Simulation summary

Ba3Cd2P4 (C2/m) by PET-OMat-S (machine-learned potential) → E$_{f}$ -0.68 eV per atom
ordered ZnSn$_{0.5}$Si$_{0.5}$O$_{3}$ (R3) by HSE → E$_{f}$ -1.85 eV per atom
MgSc$_{2}$Co (P4/mmm) by r²SCAN → E$_{f}$ -0.25 eV per atom
CuAl2-type In$_{2}$Cu (I4/mcm) by SevenNet-0 (machine-learned potential) → E$_{f}$ 0.00 eV per atom
TaNi$_{7}$ (Fm$\bar{3}$m) by optB86b-vdW (remark: doubtful: it includes the strain energy of another functional's geometry) → E$_{f}$ -0.13 eV per atom
SrIn$_{4}$As$_{2}$ (C2/m) by GGA-PBEsol → E$_{f}$ -0.27 eV per atom
Ti$_{3}$Fe$_{8}$Al (P3m1) by GGA-PBEsol → E$_{f}$ -0.34 eV per atom
KTaSe2 (P63/mmc) by r²SCAN → E$_{f}$ -1.08 eV per atom
Ti2ScN (R-3m) by MACE-MPA-0 (machine-learned potential) → E$_{f}$ -0.92 eV per atom
Ca$_{2}$LaPt$_{2}$PdPb$_{3}$ (Amm2) by r²SCAN → E$_{f}$ -0.84 eV per atom
In$_{3}$B$_{3}$As$_{4}$Sb$_{2}$ (P3m1) by HSE (remark: doubtful: it includes the strain energy of another functional's geometry) → E$_{f}$ 0.28 eV per atom
Ir$_{2}$Co$_{5}$ (R$\bar{3}$m) by GGA-PBEsol → E$_{f}$ 0.10 eV per atom
MgNiGa (I4mm) by GGA-PBEsol → E$_{f}$ -0.29 eV per atom
Ru$_{2}$MoAl$_{7}$Co (Cm) by vdW-DF-C09 (remark: doubtful: it includes the strain energy of another functional's geometry) → E$_{f}$ -0.36 eV per atom
Zr$_{5}$W$_{3}$ (P4/mmm) by LAK (remark: doubtful: it includes the strain energy of another functional's geometry) → E$_{f}$ 0.29 eV per atom
ordered Ta$_{0.5}$Nb$_{0.5}$WCo$_{4}$ (P3m1) by MS1 (remark: doubtful: it includes the strain energy of another functional's geometry) → E$_{f}$ -0.04 eV per atom
Rh3Co5 (I-4m2) by rMS-RPBEl (remark: doubtful: it includes the strain energy of another functional's geometry) → E$_{f}$ 0.04 eV per atom
Ti$_{3}$PtSi$_{4}$ (Pm) by GGA-PBEsol → E$_{f}$ -0.66 eV per atom
Cs$_{2}$SCl$_{2}$Br$_{4}$ (I4/mmm) by PET-OMat-S+D3(BJ) (machine-learned potential) → E$_{f}$ -1.24 eV per atom
Zr$_{2}$Pt$_{3}$ (I4/mmm) by PET-MAD-S 1.6 (machine-learned potential) → E$_{f}$ -1.12 eV per atom
Nb$_{2}$IrGa$_{3}$ (R$\bar{3}$m) by PET-OMat-S (machine-learned potential) → E$_{f}$ -0.36 eV per atom
ordered CuAl$_{0.25}$Ga$_{0.75}$O$_{2}$ (P1) by GGA-PBEsol → E$_{f}$ -1.42 eV per atom
TiGaBr$_{6}$ (R$\bar{3}$) by optB88-vdW → E$_{f}$ -1.36 eV per atom
C$_{3}$H$_{20}$N$_{4}$S$_{10}$ (Fmm2) by r2SCAN+rVV10 → E$_{f}$ -0.22 eV per atom
RuNi$_{4}$Al$_{5}$ (P4/mmm) by GGA-PBEsol → E$_{f}$ -0.68 eV per atom
ordered Ba$_{0.25}$Sr$_{0.75}$PtTe (C2/m) by SG4 (remark: doubtful: it includes the strain energy of another functional's geometry) → E$_{f}$ -1.04 eV per atom
Ni2CoAl4 (R-3m) by SOGGA (remark: doubtful: it includes the strain energy of another functional's geometry) → E$_{f}$ -0.17 eV per atom
TiW$_{2}$Mn (P4/nmm) by GGA-PBEsol → E$_{f}$ -0.13 eV per atom
PbF4 (C2/c) by r2SCAN+D3(BJ) → E$_{f}$ -2.06 eV per atom; vs experimental value: PbF4 (I4/mmm): formation enthalpy = -930 kJ/mol (298 K)
CaScAl6 (P4/mmm) by TPSS (remark: doubtful: it includes the strain energy of another functional's geometry) → E$_{f}$ -0.29 eV per atom
LaAg3O4 (Pm-3n) by GGA-PBEsol → E$_{f}$ -1.14 eV per atom
In$_{4}$GaN$_{2}$As$_{3}$ (Cm) by PET-OMAD-S (machine-learned potential) → E$_{f}$ 0.00 eV per atom